First-principles data

Crystal & Symmetry & Case & Method & Remark & Result \\
\hline
quartz (SiO2) & P3221 & Al at the Si position (Al_Si), charge 0, spin 1/2, about C1 symmetry, nucleus: O with 1 Si at 1.59 Å and 1 Al at 1.69 Å, 2.76 Å from the atom with the most spin & DD-PBE0 on HSE06 geometries & HSE06, which gave the structure, may spread the hole too far & isotropic part of the ¹⁷O hyperfine tensor -2.18 MHz; uniaxial hyperfine constant b of the oxygen-17 nucleus (A∥ = a + 2b) -4.51 MHz; e²qQ/h for ¹⁷O -3.75 MHz; site spin magnetisation (Voronoi-cell integration) 0.023 electrons \\
[1-210](10-13) STGB of hcp Re & - & - & RPBE & not checked against measurements & interfacial work of separation 5.62 J/m2 \\
gaseous InF3(NCMe) & - & name: (acetonitrile)trifluoroindium & ωB97M-V without VV10//ωB97X-D3(BJ) & not checked against measurements & orientationally averaged static electronic polarizability 8.94 Å^3 \\
O site occupied by C in a stack of amorphous SiO2 between two W(110) contacts with an extra 1.8 O per nm² & - & 1.2 Å from the electrode's outer plane at interface 1, at a site bonded to 1 Si + 2 W, 8.8×10¹³ per cm² & LAK & one site in one model; unstable Bader basins & Bader electrons gained by the electrode from the defect -0.55; carbon Bader charge -2.00 e \\
the gas-phase dissociative electron attachment e⁻ + NiCp → Ni + Cp⁻ & - & - & B2GP-PLYP-D3(BJ)//ωB97X-D3(BJ) & not checked against measurements & thermochemical threshold at 0 K 1.05 eV \\
elementary step CHCHCH* + * → CHCHC* + H* on tetragonal WSi2(112) with Si termination & - & - & r2SCAN+rVV10//rev-vdW-DF2 & the same calculation in rev-vdW-DF2 missed its lab check & transition-state energy relative to the adsorbed reactant 0.90 eV \\
single Bi adatom on free-standing monolayer h-BN containing a B monovacancy with its 3 edge atoms substituted by O & - & where it lands, in a periodic sheet of 71 atoms & r2SCAN+rVV10 & - & E_HOMO vs. vacuum level on the side with the atom -5.14 eV; lowest unoccupied eigenvalue aligned to the electrostatic vacuum potential on the atom's side -2.69 eV \\
hydrogenated a-SiCN containing 39 atom % H (Si36N22C28H54 supercell) & - & reaction Si-C + CH3OH → Si-OCH3 + H-C of one molecule with one Si-C bond, at one 1.87 Å bond picked as typical, with the attacked Si bonded to 1 N and 3 C, and the leaving C to 2 H and 2 Si at angles of 105°, 113° and 117° to the bond & transition-state theory on r2SCAN+rVV10 & not checked against measurements; the glass is a bond-switching model; no tunnelling or back reaction & log10 of the frequency factor in s⁻¹ at 25 °C, zero-point term included 12.5; lg k at 400 °C (rate constant k in s⁻¹, reactant molecule already beside the bond) -10.2; common logarithm of the rate per bond in s⁻¹ at sorption equilibrium with 1 bar of gas at 400 °C -13.8; log10 of the frequency factor in s⁻¹ at 400 °C, zero-point term included 11.3; lg k at 900 °C (rate constant k in s⁻¹, reactant molecule already beside the bond) -1.4; common logarithm of the rate per bond in s⁻¹ at sorption equilibrium with 1 bar of gas at 900 °C -6.2 \\